Simulation summary

Task: estimate the PBEsol ΔSCF on r²SCAN+rVV10 geometries result for a surface Zn atom (bonded to 3 O, and to C of the adsorbate; 1.7 Å below the adsorbate-free surface's top heavy atom) beside intact adsorbed Pt(MeCp)Me3 on bare amorphous InGaZnO4 (coverage 0.86 per nm²) (remark: its lab check passed, but had no case like this; one small patch, and a learned potential made the glass).
Answer: Zn 2p3/2 CLS relative to the substrate component 0.23 eV

Q: What does HSE06 ΔSCF on r²SCAN+rVV10 geometries give for a surface Zn atom (bonded to 3 O, and to Cl of the adsorbate; 0.1 Å below the adsorbate-free surface's top heavy atom) beside the adsorbed product of the step MoO2Cl2 → MoO2Cl* + Cl* on adsorbate-free wurtzite-type ZnO(10-10) (coverage = 0.75/nm2) (remark: its lab check passed, but had no case like this; the product may have lower forms)?
A: The Zn 2p3/2 CLS relative to the substrate component is 0.28 eV.